Computed values

Compound & Space group & System & Theory & Remark & Energy of formation [eV] \\
\hline
Nb10Ga3Sn3 & P1, triclinic & v_Nb^{0} center (next to 1 Ga, 2 Nb and 3 Sn), 32-atom supercell, referenced to the pure elements & GGA-PBEsol & - & 1.95 \\
BeTi & Pm-3m & neutral Ti-on-Be antisite, 64-atom cell, Be-rich & BEEF-vdW & doubtful & 2.06 \\
Ba2Zr6O13 & C2/m, monoclinic & Li_i^{0} center, 42-atom supercell, referenced to the pure elements & GGA-PBEsol & - & 0.28 \\
Sr2AgGe2 & C2/m & neutral Ge interstitial, 30-atom cell, from the pure elements & GGA-PBEsol & - & 1.18 \\